DFT results

r2SCAN+rVV10 gives RhScLiSb (space group F-43m) a calculated widest gap near the Fermi level of 1.023 eV and a calculated gap between filled and empty levels of 1.023 eV.
r2SCAN+SOC gives a Zn dopant on a Mg site in Mg₂Sr₂SiGe (space group P4mm) (substitution level 1/8) a density of states within about 0.4 eV of the Fermi level of 0.096 states/eV per atom.
r²SCAN gives Ga₂In₂BAs₅ (space group I-4m2) a calculated band gap of 0.2 eV.
SCAN+rVV10 gives C substituting for N (site 2 of 8) in InAl7N8 (space group Pm) (1 in 16) (remark: doubtful: it includes the strain energy of another functional's geometry) a substitution energy of 4.8 eV.
PBEsol gives a Ti dopant on a Sc site in ZnAgSc₂ (space group P4/mmm) (substitution level 1/16) a density of states within about 0.4 eV of the Fermi level of 0.895 states/eV per atom, a spin polarisation near the Fermi level of 3.02 %, a net spin moment of the cell of 1.209 μB and a largest spin moment on one atom of 0.832 μB.
PBEsol gives Ni₅Pt₃ (space group P4/mmm) an energy of formation of 0.0 eV/atom.
mBEEF predicts that a Cu dopant on a Zn site (site 2 of 2) in SnZn₂GeP₄ (space group I-4) (Cu doping level: 25%) has a calculated widest gap near the Fermi level of 1.283 eV and a calculated gap between filled and empty levels of 0.000 eV.
PBEsol gives LiHTe (space group Pmc21) a lattice constant a of 6.773 Å, a lattice constant b of 4.447 Å and a lattice constant c of 8.890 Å.
HSE06 predicts that Zr₆C₂N (space group P4₂/mnm) (remark: doubtful: it includes the strain energy of another functional's geometry) has an energy of formation of -0.9 eV/atom.
HISS gives RuSr₂KO₅(100) surface (space group Immm) (7.7 Å slab) (remark: not the ground state) a largest spin moment on one atom of 1.876 μB.
EAM (force field) gives Au₅Co (space group P4/mmm) a shear modulus (Hill average) of 33.75 GPa, a Young's modulus (Hill average) of 95.03 GPa, an elastic constant C11 of 229.4 GPa, an elastic constant C12 of 132.1 GPa, an elastic constant C13 of 159.8 GPa and an elastic constant C33 of 186.4 GPa.
LDA gives the (010) surface of TiCo6Al5 (space group Cmmm) (12.0 Å film) a density of states within about 0.2 eV of the Fermi level of 0.550 states/eV per atom.